Calculated properties

Ta3V7Si6 (P-62m) was studied in r2SCAN, where its Ta atomic magnetic moment μ(Ta) equals 0.04 Bohr magnetons.